{"formula": "Sc2ZrO5", "sg": "Pnma", "xc": "DFT (r2SCAN)", "G-modulus [GPa]": 47, "Young's modulus of elasticity [GPa]": 124}
{"formula": "PbAu2F8", "sg": "I-4", "xc": "DFT (r2SCAN)", "G-modulus [GPa]": 9, "Young's modulus of elasticity [GPa]": 25}